V3C2Si (P63/mmc)
functional: DFT (LDA)
density of states within about 0.4 eV of the Fermi level: 0.697 states/eV per atom

CuAl2-type Cr2B
functional: DFT (LDA)
density of states within about 0.4 eV of the Fermi level: 0.834 states/eV per atom

RuNi4Al5 (P4/m, no. 83)
functional: hybrid DFT (HSE06)
density of states within about 0.4 eV of the Fermi level: 0.337 states/eV per atom

LaCu2Al3 (P6/mmm)
functional: r²SCAN-L
density of states within about 0.4 eV of the Fermi level: 0.314 states/eV per atom

Ta2NbWS8 (Pmm2), neutral W-on-Ta antisite (site 2 of 2), 24-atom cell
functional: DFT (LDA)
density of states within about 0.4 eV of the Fermi level: 0.527 states/eV per atom

ScWCr4 (F-43m, no. 216)
functional: r²SCAN-L
density of states within about 0.4 eV of the Fermi level: 0.730 states/eV per atom

Y2CoNiB2N2 (P-4m2), neutral Co-on-Ni antisite, 32-atom cell
functional: DFT (PBEsol)
density of states within about 0.4 eV of the Fermi level: 0.290 states/eV per atom

PtAu (P63/mmc)
functional: HISS
density of states within about 0.4 eV of the Fermi level: 0.366 states/eV per atom